alpha-quartz silicon(IV) oxide (P3221, no. 154), zirconium dopant on a silicon site complexed with interstitial hydrogen, total spin moment of 0 μB in the +1 charge state and 1 μB in the 0 charge state; HISS (remark: one charge is never the lowest (negative U); such barriers missed their lab check, and real ones can be far lower); Marcus activation energy for electron capture by the defect in charge state +1 0.30 eV
HfZrO4 (Pc), interstitial N, net spin 1 μB at charge -2 and 0 μB at charge -3; DD-r2SCAN (remark: one charge is never the lowest (negative U); the same atoms are lower as another defect; the host also self-traps holes; such barriers missed their lab check, and real ones can be far lower); Marcus-theory energy barrier to hole capture, initial charge -3 0.39 eV
4H-carborundum (P63mc, no. 186), aluminum dopant on a carbon site, C(h) site, total magnetization 2 μ_B (q = +1) and 1 μ_B (q = 0); HISS (remark: the same atoms are lower as another defect; the spin is unsure; the carrier changes its orbital on the way; such barriers missed their lab check, and real ones can be far lower); Marcus activation energy for electron capture by the defect in charge state +1 1.62 eV; Marcus-theory energy barrier to hole capture, initial charge 0 0.79 eV
wurtzite aluminium nitride (P63mc, no. 186), sodium dopant on an aluminum site, total spin moment of 1 μB in the -1 charge state and 0 μB in the -2 charge state; DD-r2SCAN (remark: such barriers missed their lab check, and real ones can be far lower); Marcus-theory energy barrier to hole capture, initial charge -2 0.72 eV
baddeleyite-type hafnium(IV) oxide, tungsten dopant on a hafnium site complexed with interstitial hydrogen, total spin moment of 1 μB in the 0 charge state and 2 μB in the -1 charge state; HSE06 (remark: the host also self-traps holes; such barriers missed their lab check, and real ones can be far lower); Marcus-theory energy barrier to hole capture, initial charge -1 2.22 eV
baddeleyite (zirconium(IV) oxide), oxygen self-interstitial, total spin moment of 0 μB in the +2 charge state and 1 μB in the +1 charge state; HISS (remark: a lower electronic state was found; one charge is never the lowest (negative U); the carrier changes its orbital on the way; such barriers missed their lab check, and real ones can be far lower); Marcus activation energy for electron capture by the defect in charge state +2 0.12 eV
cubic yttrium sesquioxide, oxygen self-interstitial, total spin moment of 1 μB in the -1 charge state and 0 μB in the -2 charge state; HISS (remark: one charge is never the lowest (negative U); the host also self-traps holes; such barriers missed their lab check, and real ones can be far lower); Marcus-theory energy barrier to hole capture, initial charge -2 0.05 eV
wurtzite gallium mononitride, scandium dopant on a gallium site complexed with the nitrogen self-interstitial, total spin moment of 1 μB in the +2 charge state and 2 μB in the +1 charge state; r²SCAN (remark: the carrier changes its orbital on the way; one charge would lose its carrier to a band; from an extrapolated curve; such barriers missed their lab check, and real ones can be far lower); Marcus-theory energy barrier to hole capture, initial charge +1 0.29 eV
3C-gallium monophosphide, copper dopant on a gallium site, total spin moment of 1 μB in the -1 charge state and 0 μB in the -2 charge state; HSE06 (remark: such barriers missed their lab check, and real ones can be far lower); Marcus-theory energy barrier to hole capture, initial charge -2 0.83 eV
rutile titanium(IV) oxide, vanadium dopant on a titanium site, total spin moment of 0 μB in the +1 charge state and 1 μB in the 0 charge state; HSE06 (remark: depends on the cell's size; such barriers missed their lab check, and real ones can be far lower); Marcus activation energy for electron capture by the defect in charge state +1 0.05 eV
beta-Ga2O3 (C2/m), Mg on Ga's site next to a vacancy of Ga, on the Ga site with 4 O neighbours at a mean 1.84 Å and the Ga site with 6 O neighbours at a mean 2.00 Å, net spin 2 μB at charge -2 and 1 μB at charge -3, in a metastable form at charge -3; r²SCAN (remark: the pair isn't bound at some charges; the host also self-traps holes; its two charges lie on unlike sites; such barriers missed their lab check, and real ones can be far lower); Marcus-theory energy barrier to hole capture, initial charge -3 0.16 eV
β-trisilicon tetranitride, technetium dopant on a silicon site, total spin moment of 1 μB in the 0 charge state and 0 μB in the -1 charge state; DD-r2SCAN (remark: such barriers missed their lab check, and real ones can be far lower); Marcus activation energy for electron capture by the defect in charge state 0 2.43 eV
indium gallium zinc oxide (P2/m, no. 10), hafnium dopant on an indium site complexed with the oxygen self-interstitial, cations ordered, In site, first shell of 6 O with mean distance 2.19 Å, m_tot = 1 μB at q = +2 and 0 μB at q = +1; HSE06 (remark: from an extrapolated curve; such barriers missed their lab check, and real ones can be far lower); Marcus activation energy for electron capture by the defect in charge state +2 0.22 eV; Marcus-theory energy barrier to hole capture, initial charge +1 0.13 eV
bixbyite diindium trioxide (Ia-3, no. 206), arsenic dopant on an oxygen site, total spin moment of 1 μB in the +4 charge state and 0 μB in the +3 charge state; HISS (remark: it has rearranged away from the named sites; one charge is never the lowest (negative U); such barriers missed their lab check, and real ones can be far lower); Marcus activation energy for electron capture by the defect in charge state +4 0.07 eV
alpha-Al2O3 (R-3c), interstitial Ni, net spin 2 μB at charge +2 and 1 μB at charge +1; HISS (remark: such barriers missed their lab check, and real ones can be far lower); Marcus activation energy for electron capture by the defect in charge state +2 1.17 eV; classical thermal barrier for hole capture from the 1D configuration-coordinate model, starting charge state +1 2.09 eV; Marcus-theory energy barrier to hole capture, initial charge +1 1.88 eV